Relaxed structures from a DFT study of C on Si's site near the interface of nitrided SiO2 on the polar faces of 4H-SiC

They can include metastable forms and reference structures, such as a clean host or a free molecule. Learned potentials proposed many of the starting structures, and made any amorphous part.

A periodic cell (C84H3N13O62Si121, charge +1, net moment 1 μB), relaxed in HSE06:
283
Lattice="11.0972 0 0 -0.4268 11.089 0 -0.4669 -0.38 26.8402" pbc="T T T"
C 7.982 0.636 0.574
C 2.049 2.03 0.733
C 3.25 7.273 0.698
C 10.117 2.875 0.821
C 1.237 4.937 0.815
C 6.246 6.429 0.751
N 8.123 8.598 0.827
N 5.35 9.554 0.906
N 5.015 1.371 0.963
N 7.062 3.55 0.99
N 4.169 4.251 0.984
N 9.147 5.668 0.99
N 2.513 10.304 0.997
C 9.246 9.091 1.085
N 10.643 11.008 1.108
Si -0.205 6.098 1.164
Si 4.986 7.821 1.309
Si 6.972 10.04 1.318
Si 9.717 1.123 1.372
Si 6.67 1.873 1.389
Si 3.757 2.574 1.391
Si 0.772 3.264 1.435
Si 5.798 4.717 1.45
Si 2.922 5.486 1.421
Si 7.939 6.831 1.411
Si 2.093 8.635 1.424
Si 4.15 10.783 1.421
Si 1.666 0.351 1.453
Si 8.731 4.028 1.453
C 10.127 9.828 1.715
C -0.106 6.367 3.09
C 7.986 7.063 3.243
C 4.997 7.772 3.211
C 10.166 9.395 3.202
C 7.148 10.02 3.201
C 1.629 0.415 3.316
C 9.679 1.156 3.256
C 6.723 1.853 3.273
C 3.727 2.6 3.281
C 0.75 3.343 3.291
C 8.827 4.079 3.306
C 5.859 4.828 3.307
C 2.88 5.569 3.281
C 2.041 8.539 3.289
C 4.17 10.747 3.298
Si 10.553 4.605 3.849
Si 9.721 7.587 3.795
Si 6.291 0.15 3.921
Si 3.325 0.893 3.949
Si 0.31 1.627 3.919
Si 8.41 2.365 3.931
Si 5.436 3.094 3.922
Si 2.459 3.839 3.919
Si 7.563 5.324 3.927
Si 4.581 6.063 3.911
Si 1.593 6.811 3.854
Si 6.701 8.292 3.867
Si 3.747 9.023 3.913
Si 0.783 9.785 3.925
Si 8.83 10.544 3.907
C 10.56 4.612 5.745
C 9.708 7.573 5.708
C 6.293 0.149 5.805
C 3.311 0.891 5.822
C 0.306 1.628 5.795
C 8.421 2.369 5.805
C 5.444 3.106 5.8
C 2.457 3.848 5.794
C 7.565 5.344 5.793
C 4.585 6.075 5.79
C 1.587 6.806 5.755
C 6.707 8.294 5.764
C 3.732 9.019 5.801
C 0.74 9.759 5.793
C 8.838 10.502 5.781
Si 1.594 0.395 6.42
Si 9.698 1.132 6.418
Si 6.718 1.876 6.438
Si 3.739 2.621 6.429
Si 0.741 3.366 6.396
Si 8.849 4.111 6.394
Si 5.859 4.84 6.425
Si 2.876 5.58 6.404
Si -0.12 6.335 6.377
Si 8 7.071 6.394
Si 5.008 7.792 6.429
Si 2.019 8.522 6.423
Si 10.127 9.275 6.409
Si 7.136 10.007 6.428
Si 4.157 10.743 6.443
C 1.591 0.381 8.286
C 9.697 1.119 8.282
C 6.714 1.877 8.314
C 3.741 2.624 8.296
C 0.739 3.361 8.274
C 8.841 4.11 8.264
C 5.858 4.838 8.305
C 2.883 5.582 8.28
C -0.128 6.332 8.257
C 7.999 7.063 8.288
C 5.005 7.789 8.31
C 2.015 8.523 8.314
C 10.127 9.272 8.295
C 7.134 10.005 8.308
C 4.15 10.742 8.325
Si -0.11 -0.092 8.939
Si 7.993 0.643 8.943
Si 2.04 2.099 8.886
Si 10.1 2.857 8.863
Si 7.142 3.611 8.934
Si 4.151 4.348 8.948
Si 1.168 5.118 8.877
Si 9.28 5.823 8.922
Si 6.287 6.562 8.94
Si 0.3 8.036 8.946
Si 8.422 8.785 8.939
Si 5.003 1.384 8.95
Si 3.297 7.293 8.956
Si 5.428 9.506 8.957
Si 2.437 10.248 8.96
C 2.049 2.083 10.741
C 10.09 2.85 10.707
C 1.17 5.125 10.736
C -0.104 -0.086 10.836
C 7.993 0.646 10.83
C 4.997 1.38 10.835
C 7.146 3.612 10.823
C 9.28 5.816 10.821
C 6.286 6.559 10.831
C 8.422 8.791 10.827
C 5.42 9.495 10.848
C 4.153 4.346 10.851
C 3.287 7.283 10.857
C 0.285 8.03 10.85
C 2.428 10.241 10.863
Si 0.737 3.352 11.138
Si 9.715 1.158 11.435
Si 6.706 1.888 11.44
Si 8.873 4.079 11.434
Si 7.999 7.06 11.433
Si 1.594 0.408 11.502
Si 3.708 2.616 11.461
Si 5.872 4.836 11.476
Si 2.849 5.555 11.489
Si -0.115 6.29 11.485
Si 4.993 7.762 11.494
Si 1.99 8.506 11.486
Si 10.124 9.292 11.476
Si 7.126 10.011 11.455
Si 4.145 10.738 11.464
C 0.738 3.342 12.859
C 9.732 1.183 13.329
C 6.688 1.896 13.305
C 8.908 4.061 13.348
C 8.004 7.069 13.293
C 7.114 10.02 13.335
C 4.139 10.721 13.348
C 3.69 2.624 13.364
C 5.91 4.841 13.388
C 2.827 5.513 13.423
C -0.124 6.262 13.435
C 4.972 7.729 13.412
C 1.97 8.493 13.368
C 10.115 9.322 13.382
C 1.594 0.428 13.484
Si 6.259 0.172 13.941
Si 0.363 1.853 13.884
Si 8.411 2.368 13.922
Si 2.214 3.747 13.878
Si -0.369 4.393 13.89
Si 7.67 5.342 13.918
Si 3.685 8.99 13.928
Si 8.806 10.566 13.941
Si 3.337 0.899 13.999
Si 5.424 3.137 13.987
Si 9.681 7.591 13.955
Si 6.704 8.274 13.965
Si 4.555 5.968 14.055
Si 1.568 6.74 14.085
Si 0.721 9.752 14.066
C 0.738 3.31 15.172
H 6.72 8.269 15.444
O 7.967 5.461 15.528
O 3.484 8.944 15.549
O 3.64 0.978 15.619
O 8.391 2.2 15.559
O 8.551 10.753 15.572
N 6.302 0.422 15.68
N 5.372 3.108 15.746
O 4.551 5.673 15.693
N 9.507 7.78 15.667
N 0.736 9.431 15.808
N 1.632 6.8 15.865
Si 7.921 0.766 16.186
Si 5.055 1.471 16.284
H 0.721 3.28 16.26
Si 2.129 8.444 16.288
Si 8.998 6.321 16.43
Si 5.011 4.493 16.734
O 10.371 5.449 16.694
Si -0.617 8.779 16.692
Si 0.613 6.264 17.188
O 6.129 5.163 17.708
O 0.03 7.692 17.722
O 7.905 0.871 17.767
O 3.924 3.924 17.84
O 8.235 6.748 17.757
O 2.575 8.441 17.818
O 9.774 9.7 17.817
O 4.899 1.514 17.899
Si 6.883 6.332 18.522
O 1.141 5.663 18.628
O 5.967 7.659 18.676
O 0.288 0.648 18.837
Si 3.996 2.578 18.753
O 2.518 1.977 18.983
Si 10.011 10.47 19.211
Si 7.618 0.37 19.264
O 6.032 10.32 19.312
Si 2.465 8.846 19.36
O 2.074 10.412 19.408
Si 1.722 0.731 19.586
Si 5.537 8.817 19.72
O 9 -0.252 19.774
O 7.429 5.798 19.943
Si 0.654 6.382 20.043
O 3.95 8.754 19.976
O 7.403 1.705 20.148
O 10.115 6.204 20.111
O 1.431 7.826 20.098
O 4.626 2.776 20.222
O -0.392 9.804 20.557
Si 8.795 5.492 20.753
O 8.911 3.863 20.871
O 6.221 8.419 21.123
O 1.402 0.851 21.186
Si 7.906 2.679 21.347
O 1.092 5.695 21.457
Si 5.121 2.587 21.741
Si 0.189 10.66 21.826
O 6.537 3.356 21.912
O 5.439 1.052 22.176
O 8.591 6.083 22.242
O 7.587 10.387 22.151
O 8.622 1.802 22.517
Si 6.597 9.167 22.481
O 3.972 3.086 22.75
O 10.506 0.023 22.779
O 1.227 9.883 22.805
Si 8.949 0.289 22.996
Si 1.268 5.774 23.052
O 5.298 9.763 23.229
O 7.331 8.126 23.434
Si 5.261 0.184 23.523
O 1.812 4.342 23.531
Si 7.739 6.581 23.496
O 2.36 6.888 23.462
O 6.406 5.68 23.695
O 3.7 0.183 23.847
O -0.034 6.135 23.949
Si 3.162 3.63 24.02
Si 2.019 10.324 24.148
O 8.594 -0.062 24.566
O 4.578 7.287 24.735
O 6.101 0.763 24.809
O 4.172 4.656 24.767
Si 5.276 5.826 24.824
O 8.643 6.538 24.825
Si 2.983 7.504 24.804
O 2.56 9.034 24.932
O 2.619 2.512 25.064
O 1.517 0.086 25.152
Si 10.059 5.91 25.189
O -0.072 2.065 25.257
O 8.224 2.258 25.393
O 9.861 4.321 25.398
Si 7.564 0.765 25.515
Si 1.429 1.604 25.692
Si 9.693 2.788 25.831
O 2.486 6.72 26.148
O 6.081 5.819 26.225
H 0.873 4.499 26.568
O -0.572 6.62 26.607

A periodic cell (C84H3N13O62Si121), relaxed in HSE06:
283
Lattice="11.0972 0 0 -0.4268 11.089 0 -0.4669 -0.38 26.8402" pbc="T T T"
C 7.911 0.751 0.553
C 1.966 2.054 0.733
C 10.09 2.937 0.802
C 6.316 6.61 0.764
C 3.139 7.372 0.753
N 4.975 1.417 0.947
C 1.187 5.08 0.881
N 8.576 9.027 0.919
N 5.411 9.611 0.89
N 10.335 10.855 0.91
N 7.066 3.653 0.988
N 4.171 4.327 1.002
N 9.183 5.844 1.009
N 2.437 10.298 0.997
C 9.882 9.536 1.063
Si -0.213 6.476 1.243
Si 9.63 1.162 1.313
Si 4.968 7.914 1.321
Si 7.103 10.102 1.274
Si 1.539 0.303 1.401
Si 6.642 1.957 1.361
Si 3.725 2.621 1.383
Si 0.726 3.367 1.436
Si 8.756 4.172 1.439
Si 8.096 7.129 1.428
Si 4.138 10.8 1.394
Si 5.825 4.827 1.46
Si 2.889 5.548 1.456
Si 1.867 8.698 1.54
C -0.233 8.607 1.691
C 9.7 1.113 3.203
C 6.72 1.869 3.247
C 5.025 7.787 3.226
C 10.328 9.096 3.209
C 7.174 10.023 3.179
C 1.57 0.362 3.276
C 3.714 2.602 3.273
C 0.751 3.322 3.3
C 8.845 4.088 3.301
C 5.865 4.846 3.32
C 2.892 5.573 3.321
C -0.086 6.266 3.259
C 8.023 7.086 3.288
C 4.169 10.743 3.276
C 2.081 8.512 3.365
Si 8.926 10.428 3.786
Si 6.311 0.15 3.886
Si 3.302 0.877 3.903
Si 0.309 1.606 3.893
Si 8.422 2.352 3.889
Si 5.436 3.102 3.907
Si 2.455 3.838 3.922
Si 10.576 4.577 3.895
Si 7.578 5.337 3.919
Si 4.592 6.075 3.923
Si 1.592 6.779 3.927
Si 9.761 7.469 3.928
Si 6.731 8.298 3.871
Si 3.77 9.013 3.926
Si 0.804 9.726 3.972
C 8.888 10.45 5.713
C 6.31 0.135 5.782
C 3.311 0.872 5.796
C 0.322 1.603 5.782
C 8.436 2.342 5.779
C 5.451 3.093 5.793
C 2.464 3.833 5.805
C 10.57 4.566 5.793
C 7.578 5.325 5.8
C 4.599 6.067 5.808
C 1.605 6.787 5.821
C 9.717 7.52 5.811
C 6.724 8.277 5.775
C 3.754 9.008 5.816
C 0.763 9.739 5.835
Si 1.605 0.376 6.421
Si 9.715 1.093 6.377
Si 6.731 1.859 6.415
Si 3.746 2.602 6.415
Si 0.751 3.335 6.406
Si 8.859 4.081 6.396
Si 5.872 4.825 6.422
Si 2.894 5.562 6.424
Si -0.104 6.291 6.422
Si 8.006 7.044 6.424
Si 5.027 7.781 6.437
Si 2.043 8.505 6.447
Si 10.149 9.24 6.423
Si 7.167 9.99 6.392
Si 4.172 10.732 6.426
C 1.607 0.366 8.293
C 9.709 1.092 8.26
C 6.727 1.859 8.304
C 3.754 2.602 8.293
C 0.755 3.333 8.29
C 8.847 4.084 8.272
C 5.869 4.818 8.311
C 2.9 5.558 8.302
C -0.112 6.301 8.297
C 8.002 7.039 8.316
C 5.019 7.772 8.322
C 2.032 8.505 8.339
C 10.14 9.253 8.313
C 7.155 9.991 8.291
C 4.164 10.729 8.319
Si -0.097 -0.111 8.935
Si 8.007 0.624 8.927
Si 5.018 1.366 8.941
Si 2.055 2.079 8.891
Si 10.111 2.83 8.855
Si 7.152 3.589 8.931
Si 1.184 5.091 8.893
Si 9.289 5.798 8.933
Si 6.295 6.541 8.95
Si 8.433 8.767 8.94
Si 5.445 9.493 8.945
Si 4.165 4.324 8.95
Si 3.312 7.273 8.966
Si 0.313 8.014 8.958
Si 2.453 10.233 8.961
C 2.063 2.065 10.749
C 10.101 2.829 10.706
C -0.093 -0.101 10.838
C 8.005 0.629 10.825
C 5.009 1.364 10.834
C 7.155 3.593 10.826
C 1.183 5.104 10.752
C 9.289 5.795 10.833
C 6.293 6.539 10.842
C 8.43 8.775 10.832
C 5.432 9.481 10.845
C 4.165 4.325 10.858
C 3.298 7.265 10.869
C 0.295 8.013 10.864
C 2.44 10.225 10.869
Si 0.747 3.33 11.14
Si 9.725 1.14 11.432
Si 6.717 1.87 11.437
Si 8.882 4.058 11.433
Si 8.007 7.043 11.434
Si 1.606 0.392 11.502
Si 3.721 2.598 11.462
Si 5.882 4.817 11.479
Si 2.861 5.536 11.493
Si -0.104 6.271 11.489
Si 5.003 7.747 11.495
Si 2 8.49 11.489
Si 10.133 9.277 11.475
Si 7.136 9.997 11.452
Si 4.157 10.723 11.461
C 0.745 3.324 12.864
C 9.739 1.168 13.33
C 6.696 1.881 13.306
C 8.012 7.055 13.297
C 7.121 10.007 13.337
C 3.7 2.608 13.369
C 8.916 4.045 13.35
C 5.919 4.826 13.392
C 2.835 5.497 13.429
C -0.116 6.247 13.442
C 4.981 7.717 13.416
C 1.978 8.479 13.374
C 10.122 9.309 13.384
C 4.148 10.707 13.351
C 1.603 0.413 13.488
Si 6.265 0.159 13.942
Si 0.37 1.836 13.887
Si 8.419 2.354 13.92
Si 2.221 3.73 13.88
Si -0.362 4.377 13.892
Si 7.678 5.327 13.918
Si 3.694 8.977 13.931
Si 8.812 10.553 13.942
Si 3.345 0.884 14.001
Si 5.433 3.123 13.988
Si 9.689 7.578 13.954
Si 6.713 8.261 13.966
Si 4.563 5.956 14.053
Si 1.576 6.726 14.087
Si 0.727 9.739 14.065
C 0.745 3.295 15.177
H 6.73 8.258 15.445
O 7.972 5.448 15.53
O 3.646 0.965 15.624
O 8.398 2.19 15.559
O 3.49 8.934 15.553
O 8.554 10.742 15.575
N 6.305 0.414 15.684
N 5.378 3.099 15.749
O 4.555 5.667 15.692
N 9.514 7.773 15.665
N 0.74 9.425 15.81
N 1.635 6.793 15.869
Si 7.925 0.758 16.186
Si 5.058 1.464 16.29
H 0.728 3.267 16.264
Si 2.132 8.437 16.286
Si 8.998 6.317 16.427
Si 5.012 4.487 16.73
O 10.368 5.445 16.702
Si -0.615 8.775 16.691
Si 0.612 6.26 17.188
O 6.124 5.164 17.705
O 8.223 6.762 17.743
O 0.029 7.687 17.722
O 7.907 0.873 17.765
O 3.917 3.925 17.831
O 2.573 8.443 17.817
O 9.774 9.695 17.815
O 4.894 1.517 17.906
Si 6.876 6.34 18.512
O 1.142 5.662 18.625
O 5.957 7.665 18.673
O 0.272 0.652 18.828
Si 3.984 2.584 18.753
O 2.505 1.979 18.971
Si 10.001 10.471 19.208
Si 7.609 0.377 19.262
O 6.021 10.329 19.301
Si 2.454 8.855 19.357
O 2.06 10.42 19.399
Si 1.705 0.737 19.581
Si 5.527 8.826 19.717
O 8.987 -0.257 19.768
O 7.431 5.799 19.922
Si 0.661 6.382 20.043
O 3.939 8.767 19.971
O 7.398 1.717 20.135
O 10.122 6.205 20.132
O 1.418 7.838 20.089
O 4.594 2.803 20.226
O -0.402 9.813 20.555
Si 8.784 5.504 20.757
O 8.904 3.876 20.868
O 6.208 8.434 21.12
O 1.379 0.864 21.177
Si 7.892 2.694 21.34
O 1.151 5.69 21.429
Si 5.101 2.616 21.745
Si 0.165 10.676 21.828
O 6.523 3.378 21.892
O 7.561 10.405 22.146
O 5.414 1.075 22.151
O 8.528 6.11 22.223
O 8.601 1.816 22.506
Si 6.569 9.187 22.483
O 10.475 0.037 22.771
O 3.978 3.118 22.777
O 1.202 9.906 22.807
Si 8.919 0.307 23.001
Si 1.251 5.783 23.035
O 5.263 9.792 23.209
O 7.292 8.147 23.438
Si 5.231 0.215 23.507
O 1.818 4.366 23.532
Si 7.698 6.599 23.499
O 2.294 6.922 23.501
O 6.357 5.708 23.701
O 3.668 0.223 23.819
O -0.119 6.102 23.814
Si 3.158 3.66 24.049
Si 1.995 10.361 24.149
O 8.55 -0.033 24.563
O 4.528 7.315 24.735
O 6.068 0.808 24.78
O 4.159 4.684 24.805
O 8.617 6.546 24.803
Si 2.936 7.54 24.837
Si 5.252 5.871 24.856
O 2.546 9.082 24.932
O 1.491 0.123 25.148
O 2.596 2.54 25.078
Si 10.05 5.92 25.134
O -0.11 2.082 25.228
O 9.828 4.337 25.339
O 8.198 2.299 25.359
Si 7.526 0.819 25.505
Si 1.386 1.643 25.695
Si 9.666 2.828 25.814
O 6.073 5.904 26.241
O 2.451 6.79 26.194
O -0.482 6.648 26.452
H 0.825 4.666 26.633

A periodic cell (C84H3N13O62Si121), relaxed in HSE06:
283
Lattice="11.0972 0 0 -0.4268 11.089 0 -0.4669 -0.38 26.8402" pbc="T T T"
C 7.998 0.636 0.58
C 2.032 2.075 0.742
C 3.104 7.361 0.731
C 10.112 2.849 0.825
C 6.223 6.485 0.777
C 1.147 5.02 0.855
N 8.353 8.629 0.942
N 5.408 9.557 0.91
N 5.01 1.383 0.964
N 7.042 3.561 0.996
N 4.139 4.294 0.998
N 9.088 5.675 0.977
N 2.499 10.344 1.01
N 10.656 10.913 1.085
Si 10.752 6.297 1.176
Si 4.94 7.863 1.327
C 9.658 8.495 1.251
Si 7.102 9.998 1.29
Si 1.634 0.387 1.449
Si 9.753 1.056 1.369
Si 6.674 1.876 1.386
Si 3.749 2.603 1.393
Si 0.742 3.321 1.44
Si 8.723 4.037 1.447
Si 2.849 5.528 1.436
Si 7.966 6.931 1.439
Si 4.173 10.784 1.417
Si 5.785 4.75 1.454
Si 1.89 8.772 1.495
C 10.635 9.523 1.623
C -0.111 6.344 3.153
C 4.994 7.778 3.23
C 10.236 9.328 3.197
C 7.171 10.005 3.197
C 1.63 0.414 3.326
C 9.699 1.132 3.255
C 6.732 1.846 3.273
C 3.73 2.604 3.286
C 0.75 3.341 3.303
C 8.832 4.07 3.309
C 5.857 4.827 3.317
C 2.872 5.578 3.3
C 7.983 7.039 3.291
C 2.033 8.546 3.329
C 4.179 10.743 3.298
Si 9.73 7.565 3.812
Si 6.313 0.135 3.907
Si 3.33 0.892 3.942
Si 0.319 1.623 3.92
Si 8.425 2.349 3.918
Si 5.443 3.091 3.918
Si 2.457 3.842 3.92
Si 10.559 4.605 3.858
Si 7.566 5.317 3.934
Si 4.579 6.064 3.914
Si 1.578 6.809 3.877
Si 6.713 8.28 3.872
Si 3.747 9.021 3.92
Si 8.875 10.496 3.857
Si 0.79 9.787 3.97
C 9.713 7.56 5.739
C 6.306 0.138 5.801
C 3.321 0.886 5.825
C 0.317 1.622 5.803
C 8.432 2.354 5.802
C 5.452 3.098 5.804
C 2.463 3.843 5.803
C 10.564 4.6 5.763
C 7.57 5.328 5.808
C 4.59 6.069 5.8
C 1.592 6.803 5.782
C 6.712 8.285 5.775
C 3.739 9.014 5.812
C 0.754 9.76 5.832
C 8.862 10.479 5.758
Si 1.605 0.394 6.43
Si 9.709 1.114 6.404
Si 6.728 1.865 6.429
Si 3.747 2.615 6.426
Si 0.745 3.359 6.4
Si 8.855 4.096 6.396
Si 5.866 4.831 6.426
Si 2.882 5.575 6.41
Si -0.118 6.324 6.388
Si 8.008 7.059 6.399
Si 5.015 7.786 6.431
Si 2.029 8.517 6.437
Si 10.138 9.261 6.416
Si 7.154 9.997 6.414
Si 4.169 10.738 6.439
C 1.602 0.378 8.3
C 9.705 1.107 8.279
C 6.722 1.868 8.315
C 3.749 2.617 8.301
C 0.748 3.352 8.285
C 8.847 4.098 8.272
C 5.864 4.83 8.313
C 2.891 5.574 8.291
C -0.121 6.321 8.272
C 8.004 7.053 8.3
C 5.012 7.782 8.319
C 2.024 8.516 8.331
C 10.134 9.264 8.309
C 7.146 9.998 8.306
C 4.16 10.736 8.328
Si -0.101 -0.1 8.939
Si 8.002 0.634 8.938
Si 5.013 1.377 8.948
Si 2.049 2.095 8.891
Si 10.108 2.846 8.862
Si 7.149 3.601 8.933
Si 1.175 5.109 8.882
Si 9.286 5.813 8.925
Si 6.294 6.553 8.942
Si 8.43 8.776 8.94
Si 4.158 4.34 8.95
Si 3.305 7.285 8.961
Si 0.307 8.027 8.951
Si 5.439 9.5 8.953
Si 2.447 10.243 8.963
C 2.058 2.078 10.749
C 10.098 2.841 10.71
C 1.178 5.118 10.745
C -0.096 -0.092 10.841
C 8.001 0.638 10.832
C 5.005 1.374 10.839
C 7.153 3.604 10.827
C 9.287 5.807 10.828
C 6.292 6.551 10.838
C 8.428 8.784 10.832
C 4.16 4.338 10.857
C 3.294 7.276 10.866
C 0.292 8.023 10.859
C 5.428 9.489 10.851
C 2.436 10.235 10.87
Si 0.744 3.344 11.14
Si 9.722 1.15 11.435
Si 6.713 1.88 11.44
Si 8.88 4.07 11.433
Si 8.005 7.053 11.433
Si 1.602 0.402 11.503
Si 3.716 2.609 11.463
Si 5.879 4.828 11.477
Si 2.856 5.548 11.491
Si -0.108 6.282 11.487
Si 5.001 7.755 11.495
Si 1.997 8.5 11.488
Si 10.13 9.286 11.476
Si 7.133 10.004 11.454
Si 4.153 10.732 11.464
C 0.744 3.336 12.863
C 9.738 1.177 13.332
C 6.695 1.89 13.308
C 8.011 7.063 13.296
C 7.12 10.014 13.339
C 3.697 2.618 13.369
C 8.915 4.054 13.351
C 5.917 4.835 13.392
C 2.833 5.507 13.428
C -0.118 6.256 13.44
C 4.979 7.724 13.417
C 1.976 8.488 13.373
C 10.121 9.317 13.384
C 4.147 10.715 13.352
C 1.601 0.422 13.489
Si 6.265 0.166 13.942
Si 0.369 1.846 13.887
Si 8.417 2.362 13.922
Si 2.22 3.74 13.881
Si -0.363 4.387 13.892
Si 7.677 5.335 13.918
Si 3.693 8.985 13.93
Si 8.812 10.561 13.942
Si 3.344 0.893 14.002
Si 5.431 3.13 13.988
Si 9.688 7.586 13.953
Si 6.711 8.267 13.966
Si 4.561 5.962 14.056
Si 1.575 6.735 14.086
Si 0.726 9.747 14.066
C 0.744 3.304 15.176
H 6.728 8.262 15.446
O 7.973 5.456 15.529
O 3.646 0.971 15.625
O 8.397 2.195 15.562
O 3.49 8.941 15.553
O 8.557 10.747 15.575
N 6.307 0.416 15.684
N 5.378 3.102 15.749
O 4.552 5.666 15.695
N 9.515 7.777 15.665
N 0.741 9.43 15.81
N 1.638 6.8 15.867
Si 7.927 0.761 16.187
Si 5.061 1.466 16.288
H 0.728 3.275 16.264
Si 2.133 8.443 16.287
Si 9.004 6.32 16.426
Si 5.017 4.487 16.732
O 10.375 5.447 16.695
Si -0.613 8.777 16.691
Si 0.617 6.263 17.186
O 6.137 5.162 17.698
O 8.239 6.756 17.75
O 0.032 7.689 17.722
O 7.911 0.869 17.767
O 3.936 3.922 17.847
O 2.575 8.451 17.818
O 9.775 9.695 17.817
O 4.907 1.511 17.904
Si 6.89 6.33 18.514
O 1.146 5.661 18.622
O 5.973 7.656 18.672
O 0.3 0.64 18.82
Si 4.006 2.576 18.761
O 2.524 1.977 18.977
Si 10.02 10.469 19.208
Si 7.625 0.371 19.267
O 6.042 10.316 19.311
Si 2.47 8.849 19.362
O 2.088 10.417 19.42
Si 1.727 0.733 19.584
Si 5.545 8.814 19.72
O 9.011 -0.245 19.772
O 7.439 5.781 19.922
Si 0.665 6.377 20.04
O 3.957 8.749 19.97
O 7.408 1.708 20.143
O 10.125 6.2 20.125
O 1.433 7.828 20.092
O 4.625 2.77 20.233
O -0.381 9.808 20.552
Si 8.795 5.488 20.754
O 8.923 3.86 20.869
O 6.229 8.413 21.119
O 1.391 0.866 21.177
Si 7.912 2.679 21.348
O 1.137 5.681 21.431
Si 5.13 2.594 21.755
Si 0.189 10.67 21.827
O 6.546 3.368 21.901
O 7.584 10.387 22.142
O 5.458 1.063 22.188
O 8.544 6.087 22.225
O 8.62 1.797 22.513
Si 6.595 9.167 22.481
O 10.499 0.023 22.769
O 3.992 3.099 22.768
O 1.233 9.906 22.802
Si 8.943 0.285 23.001
Si 1.259 5.759 23.035
O 5.287 9.764 23.208
O 7.321 8.128 23.436
Si 5.268 0.185 23.532
O 1.825 4.338 23.513
Si 7.71 6.576 23.497
O 2.302 6.902 23.487
O 6.364 5.696 23.699
O 3.704 0.199 23.837
O -0.096 6.073 23.85
Si 3.167 3.638 24.036
Si 2.018 10.35 24.153
O 8.591 -0.08 24.559
O 4.532 7.297 24.729
O 6.109 0.739 24.821
O 4.157 4.67 24.791
Si 5.253 5.85 24.85
O 8.625 6.507 24.804
Si 2.94 7.52 24.824
O 2.548 9.059 24.932
O 2.619 2.519 25.067
Si 10.048 5.874 25.143
O 1.52 0.11 25.153
O -0.076 2.064 25.247
O 8.224 2.236 25.386
O 9.831 4.294 25.366
Si 7.576 0.743 25.535
Si 1.421 1.625 25.709
Si 9.687 2.775 25.841
O 6.057 5.872 26.243
O 2.44 6.764 26.175
O -0.518 6.608 26.494
H 0.804 4.573 26.61
